Simulation summary

Crystal, Symmetry, System, Functional, Remark, Result
CaAg3Ga2, "P6/mmm, hexagonal", "silicon on the gallium site, on 1 of 12 sublattice sites", PBEsol+D3(BJ), doubtful: it includes the strain energy of another functional's geometry, substitution energy 0.4 eV
Y4CTe2(110) slab, "C2/m, monoclinic", film 10.9 angstroms in thickness, HSE06, -, work function 2.5 eV
HfFe5, "F-43m, cubic", "neutral hafnium-site vacancy, Fe-rich case, periodic cell with 24 atoms", N12, doubtful: it includes the strain energy of another functional's geometry, defect formation energy 4.8 eV
Y3Sc4N7, "R-3m, rhombohedral", "neutral yttrium-site vacancy (site 2 of 2), 42-atom host supercell", HSE06, "doubtful: the moment doesn't fit the electron count, so bands are partly filled on this k-mesh", calculated widest gap near the Fermi level 1.016 eV; calculated gap between filled and empty levels 0.000 eV; net spin moment of the cell 2.5 μB; largest spin moment on one atom 0.344 μB
Rh2InSn, -, "thin (100)-oriented layer, approximately 9 Å thick, {110} in cubic notation", PBEsol, -, lattice constant a 4.357 Å; lattice constant b 6.964 Å; mean distance to the nearest neighbour 2.702 Å; height between the outermost atoms 6.901 Å
Pt2Pd2Ni5(100) slab, "C2/m, monoclinic", film 10.4 angstroms in thickness, PBEsol, -, density of states within about 0.2 eV of the Fermi level 1.656 states/eV per atom; spin polarisation near the Fermi level -65.89 %; largest spin moment on one atom 0.866 μB
ScPdCuNi3, "R3m, rhombohedral", -, optPBE-vdW, -, density of states within about 0.4 eV of the Fermi level 1.244 states/eV per atom; energy of mixing from ScPdNi4 and ScPdCu4 in the F-43m structure 2.018 meV/atom
HfTaS3Se, Pm, "sheet, 2 layers", r2SCAN+D3(BJ), -, cleavage energy 0.4 J/m2